At the WC level, Sc3ZnC in P63/m shows a mean density of states in a window of roughly ±0.2 eV centred on E<sub>F</sub> of 0.755 states/eV per atom.
According to optB88-vdW, rhombohedral SnCoLa<sub>2</sub> in R3m has a mean density of states in a window of roughly ±0.2 eV centred on E<sub>F</sub> of 0.968 states/eV per atom and a mean Fermi velocity ⟨v<sub>F</sub>⟩ of 2.237 10⁵ m/s.
According to DFT-PBEsol, LaNi2SbC in Cmcm has a mean density of states in a window of roughly ±0.2 eV centred on E<sub>F</sub> of 0.756 states/eV per atom, a Hill-averaged shear modulus G<sub>H</sub> of 49.49 GPa, a polycrystalline Young's modulus (Hill) of 129.9 GPa, a ν<sub>VRH</sub> of 0.312, a longitudinal acoustic velocity (polycrystalline average) of 4.790 km s⁻¹ and a transverse wave speed c<sub>T</sub> in a polycrystalline solid of 2.504 km s⁻¹.
At the DFT-PBEsol level, SrBaCu2As2 in P-3m1 shows a mean density of states in a window of roughly ±0.2 eV centred on E<sub>F</sub> of 0.160 states/eV per atom.
At the DFT-HSE06 level, rhombohedral Cu<sub>3</sub>AsSe<sub>3</sub>S in R3m shows a mean density of states in a window of roughly ±0.2 eV centred on E<sub>F</sub> of 0.136 states/eV per atom.
At the HSE12 level, trigonal Zn<sub>2</sub>AuErY<sub>2</sub> in P-3m1 shows a mean density of states in a window of roughly ±0.2 eV centred on E<sub>F</sub> of 0.533 states/eV per atom, a degree of spin polarisation around E<sub>F</sub> of 0.26 % and a largest local magnetic moment (spin contribution) of 3.065 Bohr magnetons.
According to HSE12s, tetragonal BiVZr in I4/mmm has a mean density of states in a window of roughly ±0.2 eV centred on E<sub>F</sub> of 0.265 states/eV per atom, a degree of spin polarisation around E<sub>F</sub> of -26.25 % and a largest local magnetic moment (spin contribution) of 1.322 Bohr magnetons.
According to HISS, rhombohedral W<sub>2</sub>Ti<sub>3</sub> in R-3m has a mean density of states in a window of roughly ±0.2 eV centred on E<sub>F</sub> of 0.485 states/eV per atom.
According to WC, hexagonal GaTa<sub>4</sub>GeC<sub>2</sub> in P-6m2 has a mean density of states in a window of roughly ±0.2 eV centred on E<sub>F</sub> of 0.365 states/eV per atom.
At the DFT-r2SCAN level, monoclinic HgSbP in Cm (+1.6% uniaxial strain along [010]) shows a mean density of states in a window of roughly ±0.2 eV centred on E<sub>F</sub> of 0.107 states/eV per atom.
According to WC, Hf2CSe in R-3m has a mean density of states in a window of roughly ±0.2 eV centred on E<sub>F</sub> of 0.307 states/eV per atom and a mean Fermi velocity ⟨v<sub>F</sub>⟩ of 3.526 10⁵ m/s.
According to DFT-HSE06, orthorhombic ordered Sr<sub>0.5</sub>Ca<sub>0.5</sub>Mg<sub>2</sub>SiSn in Amm2 has a mean density of states in a window of roughly ±0.2 eV centred on E<sub>F</sub> of 0.232 states/eV per atom.
At the DFT (LDA) level, Ti2ZnGe3 in Amm2 (+2% biaxial strain in the (100) plane) shows a mean density of states in a window of roughly ±0.2 eV centred on E<sub>F</sub> of 0.520 states/eV per atom.
According to DFT-r2SCAN, tetragonal AgRuMo<sub>2</sub> in P4mm has a mean density of states in a window of roughly ±0.2 eV centred on E<sub>F</sub> of 0.849 states/eV per atom, a mean Fermi velocity ⟨v<sub>F</sub>⟩ of 2.897 10⁵ m/s, a ħω_p (directional average) of 3.920 eV, an unscreened plasma energy in the basal plane of 4.114 eV, a c-axis Drude plasma frequency of 3.500 eV and an orientation-averaged ρλ product of 12.31 10⁻¹⁶ Ω m².
At the optB86b-vdW level, cubic ordered TaW<sub>0.5</sub>Mo<sub>0.5</sub> in Fm-3m shows a mean density of states in a window of roughly ±0.2 eV centred on E<sub>F</sub> of 0.694 states/eV per atom and a mean Fermi velocity ⟨v<sub>F</sub>⟩ of 6.987 10⁵ m/s.
At the optB88-vdW level, YIr2Sn in I4/mmm shows a mean density of states in a window of roughly ±0.2 eV centred on E<sub>F</sub> of 0.254 states/eV per atom and a mean Fermi velocity ⟨v<sub>F</sub>⟩ of 8.125 10⁵ m/s.